First-principles data

GaBa₂Sb₂ (Ibam) | r²SCAN+rVV10 | bulk modulus B 35 GPa
KC₂N₂I (C2/m) | HSE06 | theoretical minimum direct band gap 5.80 eV | theoretical electronic band gap E_g with SOC included 5.20 eV | theoretical minimum direct band gap with spin-orbit coupling 5.52 eV
Al₄PtPd₃ (R3) | r2SCAN | real relative permittivity (n² − k²) at 633 nm -3.9 | ε_2 at 633 nm 17
Cr₃Ca₅O₁₂Cl (P6₃) | r²SCAN+U shifted to the HSE06 gap | index of refraction at 589 nm for light polarized perpendicular to the c-axis 1.96 | real part of the refractive index for E ∥ c at 589 nm 1.98
Sm₅Ge₃C (P6₃/mcm) | r2SCAN | ε_2^inter(0.5 eV) 28 | ε_2^inter(0.75 eV) 23 | ε_2^inter(1 eV) 29 | ε_2^inter(1.25 eV) 17 | ε_2^inter(1.5 eV) 16 | ε_2^inter(2 eV) 15
Au₃RhNb₁₂ (Pmmm) | r2SCAN | ε_2^inter(3 eV) 16 | ε_2^inter(5 eV) 9.7
V₄OF₁₁ (C2) | r²SCAN+U | n-type DOS effective mass 6.0 mₑ | effective density of states for electrons at T = 300 K 3.7e+20 per cm³ | ΔE to next CB (same spin) 0.34 eV | energy of the opposite-spin conduction band minimum above the CBM 1.23 eV | effective hole mass 10 mₑ | m_h* (DOS) 6.1 mₑ
Pu₄Cs₃Br₁₂ (Im3̄) | r²SCAN+U | magnetic polarization J 0.33 T | Fermi-level spin polarization 100 %